Calculated properties

Ba4SiGeS4Se4 [Pm], +0.75% uniaxial strain along [010] by DD-RSH-CAM → computed electronic band gap 3.90 eV
TiCu2Al [Fm-3m], +1.6% biaxial strain in the (001) plane by LDA → computed electronic band gap 0.00 eV
tetragonal LaTi2InC [P4/mmm, No. 123], on the lattice of LaTi2AlC by WC → computed electronic band gap 0.00 eV
tetragonal CaZnIn [I4/mmm, No. 139] by PBEsol → computed electronic band gap 0.00 eV
tetragonal Co4Cu5 [I4/mmm, No. 139] by HSE06 → computed electronic band gap 0.00 eV
tetragonal ordered Sn0.75Ge0.25O2 [P-4m2, No. 115], at 5 GPa by HSE06 → computed electronic band gap 3.09 eV
orthorhombic ordered ZnSnS0.5SeTe0.5 [Pmm2, No. 25] by HSE06 → computed electronic band gap 0.00 eV
hexagonal Zn3SeC3 [P-6m2, No. 187] by optB88-vdW → computed electronic band gap 0.00 eV
rhombohedral K2RbBiF6 [R3, No. 146], +3% biaxial strain in the (11-20) plane by HSE06 → computed electronic band gap 6.26 eV
B3 BeS, -1% uniaxial strain along [001] by LDA → computed electronic band gap 2.82 eV; vs lab value: unstrained BeS (F-43m): band gap 5.5 eV
cubic MnIr2Al [Fm-3m, No. 225], on the lattice of MnCo2Al by HISS → computed electronic band gap 0.00 eV
rhombohedral As3AlN4 [R3m, No. 160] by HSE06 → computed electronic band gap 0.78 eV
LiNbF6 [C2/m] by HSE06 → computed electronic band gap 7.46 eV
alpha-GaN by HSE06 → computed electronic band gap 3.19 eV; vs lab value: band gap 3.4 eV (hexagonal)
ZrIrZnIn [F-43m], +1% uniaxial strain along [110] by PBEsol → computed electronic band gap 0.00 eV
tetragonal ScRhAu2 [P4/mmm, No. 123], -3% uniaxial strain along [110] by HSE06 → computed electronic band gap 0.00 eV
trigonal YAgSe2 [P3m1, No. 156], on the lattice of YAgS2 by HSE06 → computed electronic band gap 2.30 eV
TaSbV2O10 [Amm2] by HSE06 → computed electronic band gap 3.12 eV
rhombohedral ordered In0.5Ga0.5YN2 [R3m, No. 160] by r2SCAN → computed electronic band gap 1.12 eV
trigonal ordered Si0.5Ge0.25Sn0.25 [P3m1, No. 156] by HSE06 (remark: doubtful) → computed electronic band gap 0.27 eV
tetragonal Co2NiIn3 [P4/mmm, No. 123] by LDA → computed electronic band gap 0.00 eV
orthorhombic Nb5Ag [Cmmm, No. 65] by HSEsol → computed electronic band gap 0.00 eV
hexagonal YNi2Zn3 [P6/mmm, No. 191] by HISS → computed electronic band gap 0.00 eV
PdAu5 [Cmmm], on the lattice of NiAu5 by HISS → computed electronic band gap 0.00 eV